DFT results

When gaseous PdMe2(PMe3) (name: dimethyl(trimethylphosphine)palladium) is calculated with ωB97M-V//ωB97X-D3(BJ), the RMS radius of the excess-electron orbital in the relaxed anion is 2.4 angstrom.